hydroxylated (0001) surface of wurtzite ZnO with 5.6 bridging OH groups per nm², surface Zn atom (bonded to 3 O, and to Cl of the adsorbate; 1.3 Å below the adsorbate-free surface's top heavy atom) beside intact adsorbed AlCl3, adsorbed at a surface density of 0.92 × 10¹⁴ per cm²
functional: r²SCAN+rVV10
remark: the slab has an unscreened polarization field; partly dissociated, with a bond stretched by over 18%; at best metastable, as a reacted form is lower; a bond of the surface opens
shortest Zn–O bond length: 1.95 angstrom
Zn-O bond length (max): 1.99 angstrom
Zn–Cl(ads) bond length: 2.30 angstrom